Computed values

| compound | symmetry | system | functional | remark | result |
|---|---|---|---|---|---|
| lanthanum titanium nickel germanide LaTiNi2Ge2 | P-3m1, trigonal | - | SevenNet-l3i5 (machine-learned potential) | - | elastic tensor component C44 30.49 GPa; polycrystalline Poisson's ratio ν (Hill average) 0.362; longitudinal sound speed in the polycrystalline material 4.765 km s⁻¹; vt (polycrystal) 2.215 km s⁻¹; θD from the mean sound velocity 286.5 K |
| Al2SbBi | I-42d | - | sX-LDA | - | computed min. direct gap 0.749 eV |
| ordered Ga0.25Al0.75As | I-42m, tetragonal | silicon dopant on an aluminum site (Si_{Al}) (site 1 of 2), sublattice concentration 1/15 | r²SCAN | - | a 5.663 angstrom; cell length c 11.34 angstrom; average distance from the dopant site to its 4 nearest neighbors 2.388 angstrom; relative change in volume per atom -0.515 % |
| Mg-Pt-Pd compound MgPtPd4 | Cmmm, orthorhombic | - | BEEF-vdW | - | electronic density of states near the Fermi level (within about 0.4 eV) 0.914 states/eV per atom |
| magnesium manganese oxide Mg3MnO4 | Cmmm, orthorhombic | nickel dopant on a manganese site (Ni_{Mn}), sublattice concentration 1/8 | GGA-PBEsol | - | substitutional energy 1.16 eV |
| ordered Ge1.25Si1.75C | P1, triclinic | - | GGA-PBEsol | - | electronic density of states near the Fermi level (within about 0.4 eV) 0.144 states/eV per atom |
| C1 Ge5 Si4 | Imm2, orthorhombic | neutral silicon vacancy (V_{Si}) (site 2 of 4), 50 atoms per supercell, pure elements as reference | HSE | doubtful: it includes the strain energy of another functional's geometry | ΔEf 2.87 eV |
| hafnium nitride Hf3N2 | R-3c, rhombohedral | (10-11) facet, d_slab = 9.1 Å | GGA-PBEsol | - | electronic density of states near the Fermi level (within about 0.2 eV) 0.541 states/eV per atom |
| Co2PtNi9 | P4/mmm | Cu substituting for Ni (site 1 of 4), 11.1% Cu | PBEsol+DMFT | - | largest long-lived d-shell local moment in the paramagnetic state 1.390 μ_B; maximum equal-time d-shell moment 1.777 μ_B |
| MoW3Sb6 | Cm | - | PET-MAD-S 1.6 (machine-learned potential) | - | formation energy from the elements 0.23 eV/atom |
| Cd1 Cu2 Ge1 Se3 Te1 | Cm, monoclinic | bismuth dopant on a tellurium site (Bi_{Te}), sublattice concentration 1/4 | HISS | - | computed largest gap near EF 0.629 eV; computed HOMO-LUMO gap 0.629 eV; M_tot per cell 1 μ_B; maximum local spin moment 0.243 μ_B |
| calcium mercury iodide Ca2HgI4 | R-3m, rhombohedral | - | rVV10 | - | formation energy from the elements -1.67 eV/atom |